Calculations on the Ta-Nb compound Ta₂Nb₅ (C2/m, no. 12) with MS-B86bl yield a density of states within about 0.4 eV of the Fermi energy of 1.348 states/eV per atom. With r²SCAN, we obtain for AuAlTe2 (I-42d) a bulk modulus K of 56 GPa. Experiment gives Mg2C3 (β, monoclinic, C2/m) a bulk modulus of 103 GPa. With PET-MAD-S 1.6 (machine-learned potential), we obtain for α-dimagnesium tricarbide a bulk modulus K of 95 GPa. With r²SCAN, we obtain for BaMgZr₂O₆ (barium magnesium zirconium oxide) (I4̄2m, no. 121) a formation energy per atom of -3.4 eV/atom. Calculations on InCrBF₆ (P1, no. 1) with PBEsol yield a V/N of 16 Å3/atom. Calculations on Mn substituting for Ge in Cu2GeSe3 (Cm) (1 in 5) with PBEsol yield a density of states within about 0.4 eV of the Fermi energy of 0.283 states/eV per atom, a spin polarisation in the vicinity of the Fermi level of 20.49 %, a total magnetization of the cell of 3.576 μB and a largest atomic spin magnetic moment of 3.627 μB. With r2SCAN+SOC, we obtain for the (1 1 0) face of Sc-Pd-Zn compound Sc₃Pd₂Zn (P4/mmm, no. 123) (9.3 Å film) a density of states within about 0.2 eV of the Fermi energy of 0.737 states/eV per atom. Calculations on the (001) surface of Hf6Fe5Ni (Immm) (13.2 Å film) with HISS yield a work function Φ of 4.3 eV.